Relaxed structures from a DFT study of interstitial N at the C core of the basal 30° Shockley partial in SiC (P63mc)

They can include metastable forms and reference structures, such as a clean host or a free molecule. Learned potentials proposed many of the starting structures, and made any amorphous part.

The defect in the dipole's cell (C448NSi448, charge -3), relaxed in r2SCAN:
897
Lattice="19.1785 -20.1684 -0.681 18.2296 20.1684 0.7312 0 0 12.3107" pbc="T T T"
C 15.395 -0.332 0.026
C 19.056 -2.833 0.137
Si 20.816 -2.199 0.117
C 10.031 -0.504 0.127
C 17.265 -17.955 0.2
Si 20.835 -17.329 0.21
C 15.565 -5.375 0.247
C 20.899 -5.353 0.231
Si 19.104 -4.727 0.213
C 13.744 -2.864 0.22
C 24.434 -2.8 0.176
Si 15.482 -2.219 0.151
Si 26.208 -2.137 0.191
C 15.55 -15.434 0.286
C 20.882 -15.435 0.259
Si 19.113 -14.806 0.265
C 19.139 -12.91 0.291
C 24.5 -12.923 0.323
Si 15.584 -12.285 0.32
Si 20.926 -12.288 0.294
C 15.593 -10.404 0.315
C 20.932 -10.396 0.301
Si 17.368 -9.769 0.295
Si 22.715 -9.764 0.324
C 12.038 -7.896 0.339
C 17.363 -7.879 0.272
C 22.708 -7.861 0.315
Si 15.58 -7.255 0.283
Si 20.919 -7.244 0.277
Si 13.776 -4.748 0.28
Si 24.474 -4.697 0.272
C 13.805 -12.904 0.359
C 10.259 -10.392 0.419
C 26.289 -10.403 0.388
Si 12.038 -9.77 0.364
Si 10.257 -7.276 0.396
Si 26.286 -7.214 0.392
C 10.257 -5.421 0.396
C 26.282 -5.299 0.356
Si 10.217 -2.319 0.406
Si 28.072 -9.772 0.455
C 28.068 -7.855 0.479
Si 8.483 -4.787 0.513
Si 29.897 -4.7 0.545
C 31.674 -5.35 0.6
C 8.491 -2.957 0.631
C 29.94 -2.801 0.604
C 3.225 -2.839 0.683
Si 5.028 -2.203 0.66
Si 31.755 -2.192 0.694
C 5.022 -0.31 0.805
C 31.878 -0.297 0.841
Si 3.306 0.318 0.81
Si 35.42 0.322 0.849
Si 30.142 0.344 0.911
C 3.415 2.214 0.895
C 30.201 2.242 1.025
Si 7.045 2.779 0.982
Si 33.739 2.847 0.965
C 7.085 4.69 1.021
Si 5.305 5.336 0.981
Si 7.114 7.853 1.05
Si 8.647 0.235 1.109
C 8.835 2.134 1.089
Si 28.48 2.973 1.139
Si 10.691 5.28 1.134
Si 32.017 5.377 1.067
C 10.69 7.209 1.131
C 12.498 4.683 1.245
C 28.49 4.827 1.158
Si 26.71 5.423 1.235
C 26.709 7.297 1.226
Si 12.471 7.845 1.205
Si 28.488 7.909 1.166
C 12.465 9.752 1.216
Si 24.929 10.406 1.223
C 24.932 12.28 1.219
C 25 2.252 1.309
Si 12.516 2.774 1.326
C 17.866 4.726 1.346
C 23.184 4.753 1.314
Si 16.072 5.344 1.316
Si 21.404 5.374 1.334
C 16.053 7.245 1.278
C 21.385 7.265 1.304
Si 17.827 7.875 1.299
Si 23.155 7.9 1.279
C 17.819 9.765 1.291
C 23.151 9.776 1.263
Si 14.249 10.387 1.261
Si 19.599 10.402 1.291
C 14.254 12.291 1.284
C 19.605 12.294 1.303
Si 12.474 12.921 1.25
Si 17.832 12.917 1.312
Si 23.166 12.919 1.27
C 17.854 14.806 1.347
C 23.179 14.793 1.306
Si 16.086 15.439 1.345
Si 21.423 15.442 1.346
Si 25.074 0.353 1.429
C 14.344 2.188 1.393
C 19.708 2.216 1.414
Si 17.913 2.833 1.409
Si 23.224 2.866 1.363
C 16.131 17.335 1.409
Si 17.927 17.965 1.43
C 18.052 -0.321 1.547
C 23.346 -0.297 1.515
Si 14.443 0.286 1.53
Si 19.799 0.32 1.516
C 17.994 19.861 1.513
C 12.698 -0.359 1.565
C 19.923 -17.954 1.735
Si 18.166 -17.327 1.748
C 16.392 -2.844 1.698
C 21.734 -2.823 1.68
Si 18.142 -2.209 1.66
Si 23.501 -2.182 1.678
C 18.211 -15.436 1.798
Si 16.445 -14.803 1.825
Si 21.791 -14.812 1.808
C 21.816 -12.911 1.833
Si 18.251 -12.287 1.833
C 18.26 -10.4 1.835
Si 20.039 -9.766 1.836
C 14.703 -7.889 1.832
C 20.031 -7.87 1.818
Si 18.245 -7.25 1.805
C 12.916 -5.404 1.84
C 18.226 -5.364 1.763
C 23.584 -5.334 1.813
Si 16.435 -4.734 1.769
Si 21.782 -4.718 1.764
C 27.208 -2.721 1.812
Si 12.825 -2.241 1.753
C 16.469 -12.911 1.851
Si 12.923 -12.271 1.908
Si 23.608 -12.296 1.858
C 12.929 -10.399 1.897
C 23.61 -10.395 1.871
Si 14.704 -9.77 1.858
Si 25.396 -9.763 1.917
C 9.366 -7.896 1.95
C 25.389 -7.847 1.92
Si 12.921 -7.269 1.865
Si 23.599 -7.231 1.858
Si 11.135 -4.783 1.919
Si 27.193 -4.655 1.902
C 11.127 -2.936 1.912
Si 9.367 -9.766 1.966
Si 7.59 -7.27 2.023
Si 28.967 -7.226 2.035
C 7.593 -5.414 2.057
C 28.977 -5.318 2.052
Si 5.842 -4.74 2.115
Si 29.053 -2.16 2.144
Si 32.584 -4.723 2.163
C 5.852 -2.858 2.191
C 32.632 -2.825 2.232
Si 2.357 -2.204 2.233
Si 7.632 -2.232 2.175
Si 34.434 -2.201 2.275
C 2.4 -0.308 2.33
Si 0.661 0.32 2.338
Si 27.635 0.55 2.344
C 34.516 -0.305 2.376
Si 5.936 0.29 2.367
Si 32.762 0.33 2.408
C 7.618 -0.367 2.494
C 29.273 -0.293 2.455
C 6.096 2.189 2.485
C 32.842 2.22 2.499
Si 4.336 2.826 2.456
C 4.385 4.723 2.505
Si 31.092 2.862 2.566
C 31.124 4.75 2.612
Si 8.005 5.302 2.58
C 8.008 7.224 2.596
C 27.62 2.369 2.701
Si 9.791 2.722 2.664
C 9.796 4.656 2.653
Si 29.37 5.421 2.69
C 29.377 7.295 2.697
Si 9.794 7.842 2.661
C 9.788 9.756 2.683
Si 11.57 10.389 2.747
Si 25.852 2.919 2.819
C 25.828 4.79 2.792
Si 13.388 5.32 2.792
Si 24.054 5.399 2.838
C 13.375 7.23 2.758
C 18.722 7.256 2.844
C 24.044 7.282 2.816
Si 15.152 7.862 2.806
Si 20.494 7.886 2.841
Si 25.819 7.908 2.772
C 15.145 9.759 2.806
C 20.488 9.771 2.828
C 25.817 9.777 2.754
Si 16.927 10.394 2.828
Si 22.265 10.408 2.808
C 11.571 12.301 2.774
C 16.933 12.292 2.845
C 22.27 12.292 2.812
Si 15.156 12.915 2.833
Si 20.502 12.921 2.842
C 11.633 2.162 2.866
C 22.359 2.23 2.919
Si 15.229 2.814 2.927
Si 20.576 2.847 2.938
C 15.191 4.712 2.854
C 20.529 4.736 2.883
Si 18.744 5.36 2.878
C 15.179 14.808 2.867
C 20.52 14.804 2.879
Si 18.756 15.439 2.897
C 26.055 -0.247 2.984
Si 22.446 0.335 3.032
C 17.039 2.206 2.956
C 18.794 17.332 2.959
C 15.386 -0.331 3.09
C 20.703 -0.311 3.072
Si 11.768 0.249 3.104
Si 17.131 0.309 3.062
C 19.054 -2.834 3.213
Si 15.479 -2.217 3.225
Si 20.813 -2.199 3.195
C 17.265 -17.955 3.278
Si 20.832 -17.33 3.289
C 20.882 -15.437 3.337
Si 19.113 -14.807 3.343
C 15.565 -5.375 3.324
C 20.898 -5.353 3.31
Si 19.103 -4.727 3.29
Si 24.48 -4.69 3.349
C 13.745 -2.861 3.293
C 24.45 -2.787 3.253
Si 26.236 -2.118 3.275
C 10.167 -0.466 3.253
C 15.55 -15.433 3.363
C 13.806 -12.904 3.436
C 19.139 -12.911 3.369
C 24.5 -12.923 3.4
Si 15.584 -12.285 3.398
Si 20.926 -12.289 3.372
C 15.593 -10.404 3.393
C 20.932 -10.396 3.379
Si 12.037 -9.768 3.442
Si 17.368 -9.769 3.373
Si 22.715 -9.764 3.402
C 12.035 -7.894 3.417
C 17.364 -7.878 3.35
C 22.707 -7.862 3.393
Si 15.58 -7.255 3.361
Si 20.918 -7.244 3.355
C 26.284 -5.299 3.432
Si 13.777 -4.746 3.357
C 10.258 -10.391 3.497
C 26.289 -10.402 3.466
Si 28.073 -9.771 3.532
Si 10.253 -7.274 3.476
Si 26.287 -7.213 3.469
C 10.252 -5.418 3.475
Si 10.228 -2.251 3.451
C 28.068 -7.855 3.556
Si 8.484 -4.77 3.585
Si 29.896 -4.701 3.627
C 31.674 -5.35 3.678
C 8.479 -2.916 3.668
C 29.936 -2.803 3.695
C 3.212 -2.843 3.762
Si 4.999 -2.212 3.752
Si 31.75 -2.188 3.779
C 5.023 -0.321 3.88
C 31.858 -0.293 3.938
Si 8.671 0.219 3.945
Si 3.303 0.314 3.886
Si 35.421 0.322 3.928
Si 30.102 0.352 4.006
C 3.412 2.209 3.975
Si 33.739 2.847 4.042
C 8.831 2.133 4.14
C 30.204 2.24 4.109
Si 7.05 2.78 4.055
C 7.084 4.691 4.096
Si 5.305 5.336 4.058
Si 32.018 5.377 4.144
Si 7.114 7.856 4.128
Si 28.474 2.929 4.225
C 28.486 4.802 4.24
Si 10.699 5.293 4.213
C 10.693 7.217 4.21
Si 28.487 7.911 4.244
C 12.505 4.692 4.326
Si 26.712 5.417 4.313
C 26.71 7.293 4.303
Si 12.473 7.849 4.284
C 12.467 9.755 4.294
C 23.15 9.775 4.341
Si 14.25 10.388 4.339
Si 24.928 10.404 4.302
C 24.929 12.277 4.3
Si 12.474 12.921 4.328
Si 23.163 12.917 4.348
C 24.999 2.261 4.383
Si 12.53 2.783 4.403
Si 23.224 2.867 4.437
C 17.867 4.726 4.423
C 23.183 4.753 4.391
Si 16.073 5.345 4.392
Si 21.403 5.374 4.411
C 16.053 7.246 4.355
C 21.384 7.265 4.381
Si 17.827 7.875 4.376
Si 23.154 7.9 4.357
C 17.82 9.766 4.369
Si 19.599 10.402 4.369
C 14.255 12.292 4.362
C 19.605 12.293 4.38
Si 17.832 12.917 4.39
C 17.854 14.806 4.425
C 23.175 14.793 4.385
Si 16.086 15.439 4.423
Si 21.417 15.437 4.424
Si 25.112 0.37 4.49
C 14.359 2.194 4.474
C 19.709 2.216 4.491
Si 17.915 2.834 4.485
C 16.131 17.334 4.486
Si 17.926 17.965 4.509
C 18.053 -0.32 4.619
C 23.364 -0.289 4.575
Si 14.477 0.291 4.619
Si 19.798 0.32 4.591
C 17.993 19.861 4.596
Si 18.143 -2.208 4.736
C 12.764 -0.35 4.667
C 19.926 -17.957 4.815
Si 18.166 -17.328 4.827
C 18.227 -5.364 4.841
Si 16.436 -4.734 4.845
Si 21.784 -4.716 4.841
C 16.394 -2.844 4.773
C 21.736 -2.82 4.754
Si 12.833 -2.231 4.829
Si 23.505 -2.174 4.751
C 18.212 -15.437 4.877
Si 16.446 -14.804 4.903
Si 21.793 -14.814 4.886
C 16.47 -12.912 4.929
C 21.817 -12.912 4.911
Si 18.252 -12.288 4.912
Si 23.609 -12.297 4.936
C 18.26 -10.401 4.913
C 23.611 -10.395 4.949
Si 14.704 -9.769 4.935
Si 20.039 -9.767 4.914
C 14.702 -7.887 4.91
C 20.031 -7.871 4.896
Si 12.92 -7.266 4.942
Si 18.246 -7.25 4.883
Si 23.599 -7.231 4.934
C 12.914 -5.4 4.916
C 23.584 -5.334 4.887
C 27.199 -2.731 4.894
Si 12.924 -12.271 4.985
C 12.929 -10.398 4.974
Si 9.366 -9.766 5.045
Si 25.396 -9.762 4.995
C 9.365 -7.896 5.028
C 25.39 -7.847 4.998
Si 11.134 -4.767 4.99
Si 27.19 -4.659 4.98
C 11.121 -2.918 4.975
Si 7.591 -7.268 5.098
Si 28.967 -7.228 5.114
C 7.596 -5.406 5.128
C 28.975 -5.321 5.131
Si 5.842 -4.742 5.193
Si 32.586 -4.724 5.241
Si 7.644 -2.235 5.236
Si 29.023 -2.149 5.223
C 5.856 -2.86 5.267
C 32.637 -2.828 5.308
Si 2.355 -2.205 5.317
Si 34.437 -2.201 5.352
C 7.663 -0.358 5.416
C 2.412 -0.31 5.414
Si 0.667 0.319 5.42
Si 5.963 0.29 5.422
C 29.162 -0.263 5.516
C 34.524 -0.305 5.453
Si 32.774 0.331 5.477
Si 4.341 2.823 5.532
C 6.102 2.187 5.558
C 32.846 2.221 5.577
Si 31.096 2.864 5.64
C 4.388 4.721 5.581
Si 9.794 2.713 5.715
C 9.799 4.654 5.722
C 31.125 4.751 5.689
Si 8.008 5.301 5.654
C 8.01 7.224 5.673
Si 9.795 7.846 5.738
C 27.591 2.372 5.775
Si 29.371 5.423 5.759
C 13.378 7.233 5.837
C 29.377 7.296 5.771
Si 25.818 7.907 5.848
C 9.788 9.758 5.761
C 25.817 9.775 5.831
Si 11.571 10.39 5.825
C 11.64 2.161 5.935
Si 25.837 2.93 5.893
C 15.195 4.715 5.934
C 25.822 4.797 5.871
Si 13.393 5.323 5.87
Si 24.05 5.402 5.915
C 18.722 7.255 5.922
C 24.042 7.283 5.893
Si 15.154 7.863 5.884
Si 20.494 7.886 5.919
C 15.146 9.76 5.883
C 20.487 9.771 5.906
Si 16.927 10.394 5.906
Si 22.265 10.407 5.886
C 11.571 12.301 5.852
C 16.934 12.292 5.923
C 22.269 12.291 5.891
Si 15.156 12.915 5.911
Si 20.5 12.92 5.921
C 15.18 14.807 5.945
C 25.948 -0.285 6.04
C 17.048 2.208 6.035
C 22.363 2.23 5.997
Si 15.24 2.819 6.004
Si 20.578 2.847 6.016
C 20.53 4.736 5.961
Si 18.744 5.359 5.956
C 20.518 14.803 5.958
Si 18.755 15.439 5.975
C 18.793 17.332 6.039
C 20.709 -0.31 6.148
Si 17.152 0.31 6.141
Si 22.456 0.336 6.102
Si 27.59 0.554 6.138
C 15.424 -0.331 6.17
Si 11.791 0.247 6.173
C 19.055 -2.833 6.291
C 24.433 -2.8 6.331
Si 15.488 -2.218 6.301
Si 20.815 -2.198 6.272
Si 26.208 -2.137 6.346
C 17.266 -17.956 6.357
Si 20.84 -17.335 6.367
C 15.55 -15.434 6.442
C 20.886 -15.44 6.415
Si 19.116 -14.809 6.421
C 19.14 -12.912 6.446
C 17.364 -7.879 6.428
Si 15.581 -7.256 6.438
Si 20.919 -7.243 6.433
C 15.568 -5.376 6.401
C 20.899 -5.353 6.386
Si 13.78 -4.748 6.431
Si 19.104 -4.727 6.368
Si 24.474 -4.697 6.428
C 13.753 -2.867 6.366
C 10.221 -0.476 6.44
C 13.805 -12.904 6.514
C 24.501 -12.925 6.477
Si 15.584 -12.285 6.475
Si 20.927 -12.291 6.45
C 15.593 -10.404 6.471
C 20.933 -10.397 6.457
C 26.289 -10.403 6.544
Si 12.037 -9.768 6.52
Si 17.369 -9.769 6.451
Si 22.716 -9.765 6.48
C 12.036 -7.893 6.494
C 22.707 -7.861 6.47
Si 26.286 -7.214 6.548
C 26.282 -5.299 6.512
Si 10.246 -2.252 6.535
C 10.259 -10.392 6.574
Si 28.072 -9.772 6.61
C 28.068 -7.855 6.634
Si 10.255 -7.271 6.552
C 10.256 -5.413 6.55
Si 8.487 -4.771 6.658
Si 29.897 -4.7 6.7
C 8.489 -2.913 6.726
C 31.674 -5.35 6.755
C 3.22 -2.842 6.839
C 29.94 -2.801 6.76
Si 5.011 -2.215 6.832
Si 31.755 -2.192 6.849
Si 8.678 0.226 6.902
C 5.075 -0.324 6.957
C 31.878 -0.297 6.997
Si 3.335 0.31 6.966
Si 35.421 0.321 7.008
Si 30.142 0.344 7.067
C 3.424 2.205 7.053
Si 7.056 2.782 7.124
Si 33.739 2.846 7.121
Si 5.307 5.334 7.135
C 8.835 2.135 7.191
C 30.201 2.242 7.18
C 7.087 4.69 7.171
Si 32.017 5.376 7.222
Si 7.115 7.854 7.205
Si 28.48 2.973 7.294
C 28.49 4.826 7.314
Si 10.703 5.293 7.282
C 10.694 7.216 7.286
Si 28.488 7.909 7.321
C 12.507 4.688 7.403
Si 26.71 5.422 7.39
C 16.054 7.246 7.434
C 26.709 7.296 7.382
Si 12.474 7.849 7.361
Si 23.154 7.899 7.435
C 12.467 9.755 7.372
C 17.82 9.766 7.447
C 23.15 9.774 7.418
Si 14.25 10.388 7.417
Si 19.599 10.402 7.447
Si 24.928 10.403 7.378
C 14.255 12.292 7.44
C 24.929 12.275 7.373
Si 12.475 12.921 7.406
Si 23.164 12.916 7.426
C 14.369 2.193 7.548
C 25 2.252 7.464
Si 12.537 2.777 7.469
Si 23.223 2.866 7.518
C 17.867 4.726 7.503
C 23.183 4.753 7.47
Si 16.074 5.346 7.472
Si 21.403 5.373 7.489
C 21.384 7.264 7.459
Si 17.827 7.875 7.455
C 19.605 12.293 7.459
Si 17.832 12.917 7.468
C 17.854 14.806 7.504
C 23.176 14.793 7.462
Si 16.086 15.439 7.501
Si 21.419 15.437 7.503
Si 25.073 0.353 7.584
C 19.711 2.216 7.57
Si 17.917 2.834 7.565
C 16.131 17.335 7.566
Si 17.927 17.965 7.589
C 12.825 -0.36 7.72
C 18.059 -0.319 7.704
C 23.344 -0.297 7.67
Si 14.518 0.291 7.686
Si 19.803 0.32 7.672
C 17.995 19.86 7.676
C 21.733 -2.822 7.835
Si 18.144 -2.207 7.816
Si 23.5 -2.181 7.834
C 19.93 -17.958 7.892
Si 18.17 -17.33 7.904
C 18.227 -5.364 7.918
Si 16.436 -4.734 7.924
Si 21.782 -4.717 7.92
C 16.394 -2.843 7.853
Si 12.852 -2.241 7.901
C 18.214 -15.439 7.954
Si 16.447 -14.804 7.98
Si 21.797 -14.818 7.964
C 16.47 -12.912 8.007
C 21.819 -12.915 7.989
Si 18.252 -12.289 7.989
Si 23.61 -12.3 8.014
C 18.26 -10.401 7.99
C 23.611 -10.397 8.027
Si 14.704 -9.77 8.013
Si 20.039 -9.767 7.991
C 14.703 -7.888 7.987
C 20.031 -7.871 7.973
Si 12.922 -7.267 8.02
Si 18.246 -7.25 7.96
Si 23.599 -7.231 8.014
C 12.918 -5.401 7.993
C 23.584 -5.334 7.968
C 27.208 -2.721 7.968
Si 12.923 -12.271 8.063
C 12.929 -10.398 8.052
Si 9.367 -9.766 8.121
Si 25.396 -9.764 8.073
C 9.367 -7.896 8.103
C 25.389 -7.848 8.076
Si 11.139 -4.774 8.068
Si 27.192 -4.655 8.057
C 11.134 -2.926 8.06
Si 7.591 -7.272 8.171
Si 28.967 -7.226 8.191
C 7.596 -5.416 8.196
C 28.977 -5.318 8.207
Si 5.847 -4.745 8.27
Si 32.584 -4.723 8.319
C 5.867 -2.859 8.343
Si 7.658 -2.254 8.302
Si 29.052 -2.16 8.3
C 32.632 -2.825 8.388
Si 2.364 -2.205 8.396
Si 34.433 -2.201 8.431
C 7.749 -0.363 8.461
C 2.428 -0.311 8.487
C 34.515 -0.305 8.532
Si 0.678 0.318 8.495
Si 6.021 0.284 8.515
Si 27.635 0.55 8.499
C 29.273 -0.293 8.611
Si 32.761 0.33 8.563
C 6.121 2.178 8.631
Si 4.352 2.816 8.611
C 32.842 2.22 8.655
Si 31.092 2.862 8.721
C 4.394 4.715 8.659
Si 8.007 5.297 8.731
Si 9.801 2.737 8.768
C 9.803 4.657 8.792
C 31.124 4.75 8.767
Si 29.37 5.421 8.845
C 8.01 7.22 8.75
Si 9.795 7.841 8.816
C 9.789 9.754 8.839
C 27.62 2.369 8.857
C 25.828 4.79 8.947
Si 13.39 5.32 8.949
C 13.376 7.23 8.916
C 29.377 7.295 8.852
Si 25.819 7.908 8.927
C 25.817 9.776 8.909
Si 11.571 10.389 8.903
C 11.571 12.301 8.929
C 11.639 2.133 9.001
Si 25.852 2.919 8.974
C 15.193 4.714 9.013
C 20.529 4.736 9.039
Si 18.744 5.36 9.035
Si 24.054 5.399 8.993
C 18.722 7.255 9
C 24.044 7.281 8.971
Si 15.153 7.862 8.963
Si 20.494 7.886 8.996
C 15.145 9.759 8.961
C 20.487 9.771 8.984
Si 16.927 10.394 8.984
Si 22.265 10.407 8.963
C 16.933 12.292 9.001
C 22.27 12.291 8.968
Si 15.156 12.915 8.989
Si 20.502 12.921 8.999
C 15.179 14.808 9.023
C 20.521 14.804 9.036
C 26.054 -0.247 9.139
C 17.045 2.208 9.115
C 22.36 2.23 9.076
Si 15.237 2.818 9.084
Si 20.577 2.848 9.096
Si 18.758 15.439 9.054
C 18.799 17.333 9.117
C 20.703 -0.311 9.231
Si 11.89 0.232 9.194
Si 17.15 0.31 9.228
Si 22.446 0.335 9.189
N 10.406 -0.54 9.328
C 15.416 -0.33 9.263
C 17.266 -17.956 9.432
Si 20.842 -17.336 9.444
Si 19.103 -4.727 9.446
C 19.054 -2.833 9.371
C 24.45 -2.787 9.408
Si 15.488 -2.217 9.384
Si 20.813 -2.198 9.351
Si 26.236 -2.118 9.43
C 15.551 -15.434 9.518
C 20.886 -15.441 9.493
Si 19.116 -14.809 9.498
C 19.14 -12.912 9.524
Si 20.927 -12.29 9.527
C 15.593 -10.404 9.548
C 20.932 -10.397 9.534
Si 17.369 -9.769 9.528
C 17.364 -7.879 9.506
C 22.707 -7.862 9.548
Si 15.581 -7.255 9.516
Si 20.918 -7.244 9.511
C 15.567 -5.376 9.48
C 20.898 -5.353 9.465
Si 13.779 -4.748 9.511
Si 24.48 -4.69 9.505
C 13.751 -2.864 9.453
C 13.806 -12.904 9.591
C 24.504 -12.929 9.555
Si 15.585 -12.285 9.553
C 26.289 -10.405 9.622
Si 12.037 -9.768 9.597
Si 22.715 -9.765 9.558
C 12.037 -7.894 9.572
Si 10.255 -7.274 9.63
Si 26.287 -7.214 9.624
C 10.257 -5.418 9.626
C 26.284 -5.299 9.588
Si 10.252 -2.269 9.61
C 10.258 -10.391 9.651
Si 28.072 -9.772 9.687
C 28.068 -7.855 9.711
Si 8.487 -4.775 9.721
C 31.673 -5.351 9.833
Si 29.896 -4.701 9.783
C 8.495 -2.931 9.774
C 29.936 -2.803 9.85
Si 8.938 0.217 9.815
C 3.231 -2.838 9.918
Si 5.036 -2.217 9.923
Si 31.75 -2.188 9.934
C 5.1 -0.32 10.035
Si 3.349 0.309 10.041
C 31.858 -0.293 10.093
Si 35.423 0.321 10.081
C 3.427 2.205 10.129
Si 30.102 0.352 10.162
C 8.876 2.099 10.241
Si 7.068 2.751 10.199
Si 33.74 2.847 10.197
C 7.098 4.673 10.248
Si 5.313 5.326 10.214
C 30.203 2.24 10.264
Si 32.018 5.376 10.299
Si 7.115 7.852 10.283
Si 28.474 2.929 10.381
C 28.486 4.802 10.395
Si 10.694 5.281 10.369
C 10.69 7.207 10.366
Si 12.471 7.845 10.44
Si 28.487 7.911 10.399
C 12.465 9.753 10.45
C 25 2.262 10.539
C 12.5 4.681 10.478
C 23.183 4.754 10.547
Si 26.712 5.417 10.468
C 16.054 7.245 10.512
C 21.385 7.265 10.537
C 26.71 7.294 10.459
Si 17.827 7.875 10.533
Si 23.154 7.9 10.512
C 17.82 9.765 10.524
C 23.151 9.776 10.496
Si 14.249 10.387 10.495
Si 19.599 10.402 10.525
Si 24.929 10.405 10.456
C 14.254 12.291 10.517
C 19.605 12.293 10.536
C 24.931 12.278 10.452
Si 12.474 12.921 10.484
Si 17.832 12.917 10.546
Si 23.166 12.917 10.503
C 23.18 14.791 10.539
Si 25.112 0.37 10.646
C 14.352 2.19 10.627
C 19.709 2.216 10.649
Si 12.521 2.773 10.555
Si 17.915 2.834 10.645
Si 23.224 2.867 10.593
C 17.867 4.726 10.581
Si 16.073 5.345 10.551
Si 21.404 5.374 10.567
C 17.855 14.806 10.581
Si 16.086 15.439 10.579
Si 21.425 15.44 10.581
C 16.133 17.334 10.641
C 23.365 -0.289 10.732
Si 17.928 17.965 10.664
C 17.997 19.86 10.747
C 12.755 -0.354 10.814
C 18.056 -0.32 10.787
Si 14.482 0.29 10.777
Si 19.8 0.32 10.753
C 16.394 -2.844 10.934
C 21.736 -2.82 10.91
Si 18.144 -2.208 10.895
Si 23.505 -2.174 10.906
C 19.927 -17.957 10.968
Si 18.168 -17.329 10.981
C 18.213 -15.438 11.031
Si 21.793 -14.811 11.041
Si 18.246 -7.25 11.038
C 18.226 -5.364 10.997
C 23.585 -5.335 11.043
Si 16.436 -4.734 11.003
Si 21.784 -4.716 10.996
C 27.199 -2.731 11.049
Si 12.839 -2.24 10.988
Si 16.446 -14.804 11.058
C 16.469 -12.912 11.084
C 21.816 -12.91 11.066
Si 12.924 -12.271 11.14
Si 18.251 -12.288 11.066
Si 23.609 -12.299 11.09
C 12.929 -10.399 11.129
C 18.26 -10.4 11.068
C 23.611 -10.397 11.104
Si 14.704 -9.769 11.09
Si 20.039 -9.767 11.068
Si 25.396 -9.763 11.15
C 14.701 -7.886 11.065
C 20.031 -7.871 11.051
Si 12.919 -7.266 11.098
Si 23.599 -7.231 11.09
C 12.912 -5.396 11.072
Si 11.129 -4.773 11.145
Si 27.19 -4.659 11.135
C 11.113 -2.909 11.14
Si 9.367 -9.766 11.199
C 9.367 -7.897 11.181
C 25.39 -7.847 11.153
Si 7.594 -7.264 11.25
Si 28.967 -7.228 11.269
C 7.603 -5.404 11.277
C 28.974 -5.322 11.286
Si 5.85 -4.732 11.347
C 8.914 -0.643 11.34
Si 32.586 -4.724 11.396
C 5.887 -2.867 11.421
Si 7.738 -2.189 11.438
Si 29.023 -2.149 11.378
C 32.637 -2.828 11.463
Si 2.364 -2.205 11.471
Si 34.437 -2.201 11.506
C 2.419 -0.309 11.555
C 34.524 -0.306 11.605
Si 0.672 0.319 11.567
Si 5.983 0.315 11.632
Si 32.774 0.331 11.631
C 29.162 -0.263 11.672
C 6.106 2.211 11.71
C 32.846 2.221 11.731
Si 4.344 2.832 11.687
C 4.386 4.728 11.738
Si 31.096 2.865 11.795
C 31.125 4.751 11.844
Si 8.004 5.292 11.811
C 8.008 7.217 11.828
C 27.591 2.372 11.93
Si 9.782 2.683 11.882
C 9.788 4.63 11.878
Si 29.371 5.423 11.914
C 29.377 7.296 11.927
Si 9.793 7.84 11.894
C 9.788 9.754 11.917
C 7.555 -0.4 12.014
Si 25.838 2.93 12.049
C 25.822 4.797 12.027
Si 13.387 5.317 12.026
C 13.375 7.228 11.992
C 24.043 7.284 12.049
Si 15.152 7.861 12.04
Si 25.818 7.908 12.004
C 15.145 9.758 12.039
C 25.817 9.776 11.986
Si 11.57 10.388 11.98
Si 22.266 10.408 12.041
C 11.57 12.3 12.007
C 22.271 12.292 12.046
C 11.619 2.144 12.088
C 15.19 4.712 12.09
C 20.53 4.736 12.117
Si 18.744 5.36 12.113
Si 24.051 5.402 12.071
C 18.723 7.255 12.077
Si 20.494 7.886 12.074
C 20.488 9.771 12.061
Si 16.927 10.394 12.061
C 16.933 12.291 12.078
Si 15.156 12.914 12.066
Si 20.502 12.921 12.076
C 15.18 14.807 12.1
C 20.522 14.805 12.112
Si 18.758 15.44 12.13
C 25.949 -0.285 12.195
C 17.038 2.206 12.192
C 22.363 2.23 12.153
Si 15.229 2.815 12.163
Si 20.578 2.847 12.173
C 18.798 17.333 12.193
C 20.711 -0.311 12.306
Si 11.73 0.234 12.292
Si 17.136 0.309 12.304
Si 22.457 0.336 12.258
Si 27.59 0.554 12.294
